| Compound | Symmetry | System | Method | Result | measured |
|---|---|---|---|---|---|
| Cd2YCa | Fm-3m, no. 225 | - | r²SCAN | density 5.522 g/cm³; mean distance to the nearest neighbour 3.257 Å; lattice constant a 7.522 Å; mean distance from the Cd site to its 8 nearest neighbours 3.257 Å | - |
| Li2MgI4 | C2/m | - | HSE | density 3.846 g/cm³; mean distance to the nearest neighbour 2.766 Å; lattice constant a 14.54 Å; lattice constant b 4.349 Å; lattice constant c 7.668 Å; β of the conventional cell 103.7 ° | - |
| SnCd5S4Se2 | P-3m1, no. 164 | - | r²SCAN | density 6.126 g/cm³; mean distance to the nearest neighbour 2.778 Å; lattice constant a 3.957 Å; lattice constant c 19.33 Å; mean distance from the Cd site to its 6 nearest neighbours 2.782 Å | - |
| Ti4B2PSe | P-6m2, no. 187 | - | r²SCAN | density 4.820 g/cm³; mean distance to the nearest neighbour 2.337 Å; lattice constant a 3.326 Å; lattice constant c 11.62 Å; mean distance from the B site to its 6 nearest neighbours 2.269 Å | - |
| CdTe | P3m1, no. 156 | - | GGA-PBEsol | density 5.832 g/cm³; mean distance to the nearest neighbour 2.809 Å; lattice constant a 4.589 Å; lattice constant c 37.47 Å; mean distance from the Cd site to its 4 nearest neighbours 2.810 Å | CdTe (F-43m): density 5.86 g/cm³ (300 K) |
| Mg4HgSe4Te | Imm2, no. 44 | - | HSE | density 4.343 g/cm³; mean distance to the nearest neighbour 2.616 Å; lattice constant a 4.329 Å; lattice constant b 4.330 Å; lattice constant c 30.24 Å; mean distance from the Mg site to its 4 nearest neighbours 2.634 Å | - |
| In5NP4 | I-4, no. 82 | - | r²SCAN | density 5.071 g/cm³; mean distance to the nearest neighbour 2.369 Å; lattice constant a 9.027 Å; lattice constant c 5.722 Å; mean distance from the In site to its first shell of neighbours 2.369 Å | - |
| zinc-blende InN | - | biaxially strained by +1.6% in the (001) plane | r²SCAN | density 6.765 g/cm³; mean distance to the nearest neighbour 2.174 Å; shortest distance from N to its first shell of neighbours 2.174 Å; longest distance from N to its first shell of neighbours 2.174 Å; strain normal to the (001) plane -2.229 % | unstrained InN (cubic, F-43m): density 6.97 g/cm³ (X-ray) |
| RhNi3 | Pm-3m, no. 221 | - | r²SCAN | density 10.03 g/cm³; mean distance to the nearest neighbour 2.537 Å; lattice constant a 3.588 Å; mean distance from the Ni site to its 12 nearest neighbours 2.537 Å | - |
| ZnHgPb4Te6 | P3m1, no. 156 | - | HSE | density 6.215 g/cm³; mean distance to the nearest neighbour 2.919 Å; lattice constant a 4.506 Å; lattice constant c 28.26 Å; mean distance from the Pb site to its 4 nearest neighbours 3.189 Å | - |
| Nb3CN2 | I4/mmm, no. 139 | - | r²SCAN | density 8.043 g/cm³; mean distance to the nearest neighbour 2.163 Å; lattice constant a 3.138 Å; lattice constant c 13.36 Å; mean distance from the Nb site to its 6 nearest neighbours 2.225 Å | - |
| AgZnGa6 | P4/mmm | - | r²SCAN | density 7.136 g/cm³; mean distance to the nearest neighbour 2.890 Å; lattice constant a 4.108 Å; lattice constant c 8.158 Å; mean distance from the Ag site to its 12 nearest neighbours 2.905 Å | - |